{"formula": "cubic Al3Sc", "sg": "#221", "case": "F bound to the Al vacancy, F uptake from HF with H2 evolution, at a site bordered by 1 Al and 2 Sc, counting the cost of creating the vacancy by moving one Al to its elemental phase", "xc": "r²SCAN+rVV10 on rescaled r²SCAN geometries", "remark": "not checked against measurements", "energy of solution ΔE_sol (ZPE not included) [eV]": 1.03, "solution energy E_sol with r²SCAN ZPE [eV]": 0.96}
{"formula": "gas-phase reaction HfCl4 + Si(NH2)3 → HfCl3 + SiCl(NH2)3", "case": "second reactant: a molecular model of a K centre, which is a threefold Si with an unpaired electron; surface modeled: silicon nitride", "xc": "ωB97X-D3(BJ)", "bond length r(Hf–Cl) (reactant 1, reacting bond) [Å]": 2.31, "MBO of the reacting Hf–Cl bond in reactant 1": 1.17, "Hirshfeld stockholder charge of the first reactant's hafnium atom [e]": 0.66}
{"formula": "stepped Si(001)-(2×1) with rebonded SB steps, H-terminated except at the reaction site", "case": "reaction SiH2Cl2(g) → SiHCl2* + H* (dissociative adsorption) at two neighbouring rebonded atoms at a step's foot (bare Si and bare Si), lateral cell area of 4.73 nm²", "xc": "HSE06-D3(BJ)//r²SCAN+rVV10", "remark": "not checked against measurements", "adsorption energy before reaction, E(adsorbed) − E(separated) [eV]": -0.51, "energy of the product relative to the separated reactants [eV]": -2.85}
{"formula": "amorphous InGaZnO4 (a-InGaZnO4)", "case": "Ga atom (bonded to 4 O; 3.22 Å from the defect) at interstitial H (charge -1; as a hydroxyl; nearest metals Zn at 2.3 Å, Ga at 2.3 Å, In at 2.6 Å, Ga at 2.7 Å and Ga at 3.2 Å)", "xc": "HSE06 on r²SCAN geometries", "remark": "such values missed their lab check; a learned potential made the glass; it may ionize in a larger cell; metals trap two of the electrons, and in HSE06 such forms are almost never as stable as charge +1; includes a lasting rearrangement of the glass", "quadrupole interaction constant C_Q of the ⁷¹Ga nucleus [MHz]": -17.4}
{"formula": "CH3CHCH(ads) → CH2CHCH(ads) + H(ads) on Si-terminated CoSi2(111)", "xc": "rev-vdW-DF2", "remark": "this method missed its lab check", "forward barrier E_a,fwd, referenced to the adsorbed reactant [eV]": 1.25}
{"formula": "W_2 on TiN(111) whose next N layer is fully replaced by F", "case": "most stable three-dimensional or standing geometry", "xc": "r²SCAN+rVV10", "remark": "an idealized termination", "shortest W-W distance in the cluster [Å]": 2.11, "closest contact with a surface F atom [Å]": 2.42, "q_B(cluster) [e]": 0.36, "Hirshfeld net spin population N↑ − N↓ of the cluster [μB]": 0.5, "adhesion energy of the cluster to the support, without cluster relaxation energy (positive = attractive) [eV]": 0.49}
{"formula": "indium gallium oxide (amorphous, 1 In per 1 Ga)", "case": "In atom (bonded to 6 O at 2.10 to 2.31 Å), pristine structure from quench run 2", "xc": "r²SCAN", "remark": "such values missed their lab check, which had only other elements; a learned potential made the glass", "¹¹⁵In C_Q [MHz]": 209, "asymmetry parameter of the nuclear quadrupole interaction": 0.49}
{"formula": "SiOₓ (amorphous, x = 1.5, cell formula Si44O66)", "case": "reaction Si-Si + NH3 → Si-NH2 + H-Si of one molecule with one Si-Si bond, at one 2.34 Å bond picked as typical, with the attacked Si bonded to 2 O and 2 Si, and the leaving Si to 4 Si at angles of 96°, 97° and 104° to the bond", "xc": "r²SCAN+rVV10", "remark": "this method missed its lab check on reaction energies; the glass is a bond-switching model", "net reaction energy E_rxn (reference: molecule in vacuum and empty glass matrix, negative values favorable) [eV]": 0.56}
{"formula": "In-Ga-Zn oxide (amorphous, 2:2:1 metal atomic ratio)", "case": "In atom (bonded to 6 O at 2.10 to 2.50 Å), pristine structure from quench run 3", "xc": "HSE06 on r²SCAN geometries", "remark": "such values missed their lab check, which had only other elements; a learned potential made the glass", "¹¹⁵In C_Q [MHz]": -270}
{"formula": "the gas-phase dissociative ionization e⁻ + SiCl2(NHtBu) → SiCl2⁺ + NHtBu + 2 e⁻", "xc": "PBE0-D3(BJ)//ωB97X-D3(BJ)", "remark": "not checked against measurements", "thermodynamic threshold energy at 0 K [eV]": 12.09}
{"formula": "wet-chemical oxidation of the germanium–silicon bond in GeF3–SiH3 (SiGe cluster model) by aqueous peracetic acid", "case": "with 3 extra water molecules treated explicitly, 1 mol L⁻¹ etchant, oxidation via a multistep mechanism", "xc": "ωB97M-V/SMD//B3LYP-D4", "remark": "this method missed its lab check; ωB97M-V's barriers for Ge and SiGe are far above those from measured etch rates", "gas-phase electronic component of the free-energy barrier at 25 °C [kJ mol⁻¹]": 105.6, "continuum solvation contribution to ΔG‡ at 25 °C [kJ mol⁻¹]": -21.3, "ΔZPVE term in ΔG‡ (25 °C) [kJ mol⁻¹]": -7.3, "thermal enthalpy contribution to the Gibbs free energy of activation at 25 °C [kJ mol⁻¹]": 0.7, "−TΔS contribution to ΔG‡ at 25 °C [kJ mol⁻¹]": 0.1}
{"formula": "Se-on-W substitutional defect in suspended monolayer 2H-WSe2 subjected to 4% equibiaxial tension", "xc": "HSE06", "remark": "not checked against measurements", "formation energy when neutral (from solid Se and bcc W) [eV]": 4.09, "formation energy of the neutral defect under W-rich conditions [eV]": 4.99, "formation energy of the neutral defect under Se-rich conditions [eV]": 2.29}
{"formula": "Ni-site Cu in amorphous Ni60Nb40", "case": "site-averaged", "xc": "PBEsol on r²SCAN geometries", "remark": "the same calculation in r2SCAN missed its lab check; a learned potential made the glass; only 2 sites gave a value; sites were chosen for an easy hop of the host's atom", "excess activation energy of vacancy-mediated hopping over Ni's own (hop barrier difference less vacancy binding) [eV]": -0.15}
{"formula": "amorphous Ta3N5 with one added Cu atom", "case": "q = +2 e, averaged over the simulation cells", "xc": "r²SCAN", "remark": "a learned potential made the glass; charge or spin leaves the guest in some cells", "Bader charge of copper (Cu) at the saddle point of the diffusion hop [e]": 0.72, "total magnetisation at the diffusion saddle point [μB]": 1, "distance from Cu to its nearest atom at the transition state of migration [Å]": 1.89, "elastic strain energy of the glass network at the migration transition state [eV]": 1.88}
{"formula": "[Hf(C2H3O2)(OH)3(H2O)2](aq)", "case": "distorted octahedral, singlet, ligand bound by 1 carboxyl O; ligand, in any protonation state: acetate", "xc": "B3LYP-D4/C-PCM with no outer waters", "hafnium–carboxyl oxygen bond length [Å]": 2.156, "minimum Hf–OH bond distance [Å]": 2.003, "length of the longest hafnium–hydroxide bond [Å]": 2.012, "distance from Hf to the nearest coordinated water oxygen [Å]": 2.292, "Hf–H2O bond length (max) [Å]": 2.351}
{"formula": "gas-phase reaction SnMe3(SiMe3) → SnMe3 + SiMe3", "xc": "a collision-limit estimate on r²SCAN-D4//PBE0-D3(BJ)", "remark": "not checked against measurements", "log10 of an upper bound on the high-pressure rate constant in s⁻¹ at 200 °C": -9.9, "log10 of an upper bound on the high-pressure rate constant in s⁻¹ at 300 °C": -4.9, "log10 of an upper bound on the high-pressure rate constant in s⁻¹ at 400 °C": -1.4}